Calculated properties

Task: estimate the PBE result for Cu3Au-type PbPt3.
Answer: bulk modulus B 172 GPa